At the rev-vdW-DF2 level, PF$_2$ on Rh(100) shows a net adsorbate charge (Bader partitioning of the electron density) of -0.10 e, a work-function difference between the surface with and without the adsorbate, one adsorbate per 1.16 nm² of 0.35 eV and a highest harmonic wavenumber of the adsorbate of 720 cm-1.

At the DD-r2SCAN level, a cadmium substitutional (CdSi) in diamond cubic elemental silicon (spin state with total moment 3 μB for defect charge +1 and 2 μB for defect charge 0) (remark: the spin is unsure; such values missed their lab check) shows a vertical emission energy for radiative electron capture at charge state +1 of 0.85 eV, a Franck-Condon photoionization energy for electron release from charge 0 of 1.09 eV, a vertical photoluminescence energy for hole capture at charge 0 of 0.06 eV and a vertical hole photoionization energy of the defect in charge state +1 of 0.30 eV.